Mg₂ZnAl in Pmmm by r2SCAN meta-GGA → states at the Fermi level 0.33 per eV per atom